crystal, case, method, shortest adsorbate–surface N–In distance [Å], shortest adsorbate–surface Zr–O distance [Å], largest change in Zr-N bond length on adsorption [Å], largest change in C-N bond length on adsorption [Å], largest change in C-H bond length on adsorption [Å]
Zr(NMe2)4 adsorbed on bare bixbyite In2O3(111), 0.56 intact molecules per nm², r²SCAN+rVV10, 2.29, 2.22, 0.189, 0.021, 0.010